| compound | case | method | Wiberg bond index of the Y–O bond to the leaving group | IAO-derived charge of the yttrium center [e] | net atomic charge of the leaving O from IAO population analysis [e] |
|---|---|---|---|---|---|
| TS3 structure on the Y–O cleavage pathway of Y(OH)2(H2O)-OY(OH)2(H2O) (a molecular model of Y2O3) reacting with H3PO4 in water | 3 further explicit waters, etchant at 1 mol/L, a path on which the metal first binds the new group; at this point: Y-O breaks | ωB97M-V/SMD//B3LYP-D4 | 0.10 | 1.43 | -0.68 |